First-principles data

LAK gives oxygen vacancy in TiN(001)/a-SiO<sub>2</sub>/TiN(001) stack (+1.7 O/nm²) (in a-SiO<sub>2</sub>, 6.2 Å from the outermost atomic plane of the electrode at interface 2, coordinated by 2 Si, 8.6×10¹³ cm⁻²) (remark: one site in one model) a charge state of the defect when the electrode sets the Fermi level of 0.00 e and a Bader electrons gained by the electrode from the defect of 0.00.
LAK predicts that interstitial F in a stack of amorphous HfO2 and amorphous SiO2 between TiN(001) electrodes with 1.7 more O per nm² (11.1 Å from the electrode's outer plane at interface 1 (with the amorphous HfO2) and 1.1 Å from the boundary between the oxides, in the amorphous HfO2, 8.6×10¹³ per cm²) (remark: one site in one model; the charge is unsure) has a charge state of the defect when the electrode sets the Fermi level of -1 e.